## Be₃WN₄ (I4̄2m)
DD-r2SCANH with spin-orbit coupling results
theoretical band gap: 4.71 eV

## CsHf₂₄Sb₂₀Te₈ (P6̄m2)
r2SCAN+rVV10 results
theoretical band gap: 0.00 eV

## TiVB₃ (Cmcm)
r2SCAN results
theoretical band gap: 0.00 eV

## Mg4Te3S (Pmm2)
DD-r2SCANH with spin-orbit coupling results
theoretical band gap: 3.29 eV

## BaY₂Hf₄Se₁₂ (C2/m)
G0W0 with spin-orbit coupling results
theoretical band gap: 2.15 eV

## Ta3Co10Ni2Ge (Fmmm)
r2SCAN results
theoretical band gap: 0.00 eV

## Li₂ZrN₂ (P3̄m1)
r2SCAN results
theoretical band gap: 2.12 eV

## NiBe₃ (Immm)
r2SCAN results
theoretical band gap: 0.00 eV

## K₂NiC₂ (P3̄m1)
HSE06 results
theoretical band gap: 1.12 eV

## Cu₄Mg₃TeO₈ (R3̄m)
HSE06 results
theoretical band gap: 1.28 eV

## KAg2VO4 (I-42m)
r2SCAN+rVV10 results
theoretical band gap: 1.42 eV

## Ti20S21 (Imm2)
HSE06 results
theoretical band gap: 0.00 eV